Calculated properties

| Compound | System | Functional | Remark | Mean ICOHP of the intact Ru–Ru back bonds before modification, for surface Ru bonded to 1 I of the added atoms [eV] | Bond-averaged ICOHP for intact back bonds from surface Ru with 1 added I to neighboring Ru, after modification [eV] |
|---|---|---|---|---|---|
| I adsorbed on clean Ru(0001), coverage 11.9 nm⁻² | A = 0.76 nm² per surface cell | r2SCAN+rVV10 | a rebuilt layer, which a real surface needn't reach; from a provisional projection | -1.58 | -1.57 |